First-principles data

tetragonal Fe3Pt12Cu intermetallic (space group P4/mmm, No. 123) | PBEsol+SOC (remark: not the ground state) | density of electronic states g(E) within roughly 0.4 eV on either side of the Fermi level: 1.017 states/eV per atom | largest single-site spin moment (m_max): 3.204 μ_B | maximum absolute m_orb over all atomic sites: 0.083 μ_B
tetragonal Rh6CoNiAl8 intermetallic (space group I4/mmm, No. 139) | HSE06 | density of electronic states g(E) within roughly 0.4 eV on either side of the Fermi level: 0.234 states/eV per atom
monoclinic Y3Sc2SiTe5 (space group C2/m, No. 12) | HSE06 | density of electronic states g(E) within roughly 0.4 eV on either side of the Fermi level: 0.251 states/eV per atom
WTiSSe2Te (space group P3m1) | r2SCAN+rVV10 | density of electronic states g(E) within roughly 0.4 eV on either side of the Fermi level: 0.382 states/eV per atom